DFT results

## Ir3Co (space group Cmmm)
PW91 results
near-Fermi-level density of states (DOS, window half-width ≈ 0.4 eV): 1.165 states/eV per atom
largest atomic spin magnetic moment: 1.320 Bohr magnetons

## As4OSe4Te (space group Cm)
PBE+D3(BJ) results
mean atomic volume: 23 Å3/atom

## rock-salt yttrium monoarsenide (space group Fm-3m)
DFT-r2SCAN results
near-Fermi-level density of states (DOS, window half-width ≈ 0.2 eV): 0.077 states/eV per atom

## KNaH2O2 (space group Pm)
MACE-MPA-0 (machine-learned potential) results
isotropic shear modulus μ (Hill approximation): 6.58 GPa
VRH Young's modulus: 16.36 GPa
Voigt-Reuss-Hill Poisson ratio ν_VRH: 0.243
isotropic aggregate VP: 3.332 km/s
transverse elastic wave velocity in the polycrystal: 1.941 km/s
elastic-constant Debye temperature TD: 258.6 K

## MoWO6 (space group P4mm)
CHGNet 0.3.0 (machine-learned potential) results
mean atomic volume: 15 Å3/atom

## R8 elemental silicon (space group R-3)
DFT-r2SCAN results
incompressibility: 88 GPa
experiment: bulk modulus 108 GPa (Si-XII (r8), pressure derivative fixed at 5, compression)

## GeSnO2 (space group Pma2)
DFT-r2SCAN results
theoretical E_gap: 2.1 eV

## Ge5C3 (space group P-43m), +1% uniaxial strain along [001]
GFN1-xTB (tight binding) results
remark: without LO-TO splitting
highest optical phonon frequency at Γ: 508 1/cm

## Ti3W3C5 (space group Cm), (001) in-plane biaxial strain of +0.8%
DFT-PBEsol results
longest C–X distance (X = first-shell neighbor): 2.201 Å
strain perpendicular to the (001) plane: -0.526 %

## ScLuO3 (space group P-3m1)
mBJ results
average electron effective mass: 1.33 m₀

## La2Sc3N5 (space group Immm)
PET-OMAD-S (machine-learned potential) results
lowest optical-branch frequency at the BZ center (negative for an imaginary mode): -55.99 1/cm

## Bi2ScFeO6 (space group R3), (11-20) in-plane biaxial strain of +3%
PET-OMat-S (machine-learned potential) results
E(ε) − E(0): 11.10 meV/atom
half-trace of the in-plane stress tensor (compression negative): 4.218 GPa

## LiCNi3 (space group Pm-3m)
WC results
near-Fermi-level density of states (DOS, window half-width ≈ 0.2 eV): 1.003 states/eV per atom
largest atomic spin magnetic moment: 0.001 Bohr magnetons

## YSc2InN4 (space group P4mm)
DFT-PBE results
mean atomic volume: 13 Å3/atom

## PbCdTe2 (space group P3m1)
vdW-DF-cx results
average electron effective mass: 0.31 m₀

## PtCo7Ge7Si (space group Cm), biaxially strained by -3% in the (010) plane, cell otherwise fixed
DFT-PBEsol results
E(ε) − E(0): 33.31 meV/atom
half-trace of the in-plane stress tensor (compression negative): -14.66 GPa